DFT results

When Ni3Sn in P6_3/mmc, #194 is calculated with r2SCAN meta-GGA, the density is 9.77 g/cm³, the cohesive energy is 4.43 eV/atom and the states at Fermi level is 0.511 per eV per atom.